Computed values

Al₂CS in R3m, (112̄0) surface plane, slab thickness = 6.9 Å / DFT-PBEsol / surface energy: 1.31 J/m²
Ni₂GeSi in Pmn2₁, (100) surface plane, slab thickness = 10.2 Å / PET-OMat-S (machine-learned potential) / surface energy: 1.52 J/m²
zinc-blende FeN in F4̄3m, (110) surface plane, slab thickness = 22.1 Å / DFT-r2SCAN (remark: doubtful) / surface energy: 1.80 J/m²
MgLu₂Ga in Fm3̄m, (110) surface plane, slab thickness = 5.0 Å / DFT-PBEsol / surface energy: 1.15 J/m²
Zr2CN in P4/mmm, (110) surface, 9.2 Å film / PET-MAD-S 1.6 (machine-learned potential) / surface energy: 1.61 J/m²
Hg3Se2Te in Imm2, (010) surface, 6.8 Å film / DFT-PBE / surface energy: 0.16 J/m²
Mo2AsP in Pmn21, (100) surface, 4.9 Å film / DFT-r2SCAN (remark: doubtful: it includes the strain energy of another functional's geometry) / surface energy: 1.77 J/m²
D024 TiNi₃, (0001) surface plane, slab thickness = 6.2 Å / DFT-PBE / surface energy: 2.15 J/m²
TiV3Al2C2 in P3m1, (11-20) surface, 5.8 Å film / DFT-PBEsol / surface energy: 3.00 J/m²
InTiF₄ in P4̄3m, (110) surface plane, slab thickness = 7.3 Å / DFT-PBE (remark: doubtful: the cells may differ in a second way, such as a distortion that only some of them made, so their differences needn't come from the stated change) / surface energy: 0.03 J/m²
orthorhombic PtSi, (100) surface plane, slab thickness = 5.7 Å / DFT-PBE / surface energy: 1.42 J/m²
MgZnSe2 in R3m, (11-20) surface, 8.3 Å film / LAK (remark: doubtful: it includes the strain energy of another functional's geometry) / surface energy: 0.49 J/m²
MgZnO₂ in Cm, (010) surface plane, slab thickness = 5.0 Å / DFT-PBE / surface energy: 1.15 J/m²
Ga₂Al₃Sb₅ in Cm, (010) surface plane, slab thickness = 4.4 Å / DFT-PBE / surface energy: 0.42 J/m²
PtNiGe₂ in Pmc2₁, (010) surface plane, slab thickness = 18.2 Å / r²SCAN+rVV10 (remark: doubtful: it includes the strain energy of another functional's geometry) / surface energy: 2.06 J/m²
orthorhombic NiGe in Pnma, (010) surface, 5.2 Å film / vdW-DF-cx / surface energy: 1.84 J/m²
CoNi₂Al₃ in P4/mmm, (110) surface plane, slab thickness = 4.0 Å / DFT-PBEsol / surface energy: 2.10 J/m²
NaLuO₂ in I4₁/amd, (001) surface plane, slab thickness = 5.0 Å / DFT-PBE / surface energy: 0.85 J/m²
pyrite-type PdSe₂, (010) surface plane, slab thickness = 6.3 Å / SevenNet-l3i5 (machine-learned potential) / surface energy: 0.04 J/m²
CoNiGeSi in P21, (100) surface, 9.0 Å film / MACE-MPA-0 (machine-learned potential) / surface energy: 1.02 J/m²
wurtzite MgO in P6₃mc, (112̄0) surface plane, slab thickness = 9.9 Å / r²SCAN+rVV10 (remark: doubtful: it includes the strain energy of another functional's geometry) / surface energy: 1.70 J/m² [measured: MgO (Fm-3m): mean surface energy = 1 J/m² (298 K)]
15R-ZnS, (112̄0) surface plane, slab thickness = 7.6 Å / PBE+U (remark: doubtful: it includes the strain energy of another functional's geometry) / surface energy: 0.43 J/m²
MnZn in Pm3̄m, (110) surface plane, slab thickness = 10.4 Å / DFT-PBE (remark: doubtful: it includes the strain energy of another functional's geometry) / surface energy: 1.53 J/m²
Sr₂MgB₂O₆ in C2/m, (100) surface plane, slab thickness = 12.0 Å / DFT-PBEsol (remark: doubtful: it includes the strain energy of another functional's geometry) / surface energy: 0.99 J/m²
NaSnN in P6₃mc, (112̄0) surface plane, slab thickness = 5.0 Å / DFT (LDA) (remark: doubtful: it includes the strain energy of another functional's geometry) / surface energy: 1.03 J/m²
MgAl₅ in C2/m, (010) surface plane, slab thickness = 4.4 Å / SevenNet-0 (machine-learned potential) / surface energy: 0.82 J/m²
IrPdSi2 in Pmn21, (100) surface, 3.5 Å film / DFT-PBE / surface energy: 1.44 J/m²
In₂BAs₃ in Imm2, (100) surface plane, slab thickness = 7.8 Å / PW91 / surface energy: 0.36 J/m²
Ni, (111) surface plane, slab thickness = 6.1 Å / EAM (force field) / surface energy: 1.79 J/m² [measured: Ni (Fm-3m): mean surface energy = 2.28 J/m² (crystal-vapor)]
Cu₂TlSe₂ in I4/mmm, (101) surface plane, slab thickness = 7.3 Å / DFT-PBE (remark: doubtful: it includes the strain energy of another functional's geometry) / surface energy: 0.34 J/m²
InPb in C2/m, (010) surface plane, slab thickness = 13.7 Å / WC (remark: doubtful: it includes the strain energy of another functional's geometry) / surface energy: 0.47 J/m²
V₂WC₃ in P6̄2c, (101̄0) surface plane, slab thickness = 4.3 Å / DFT-PBE (remark: doubtful: it includes the strain energy of another functional's geometry) / surface energy: 3.13 J/m²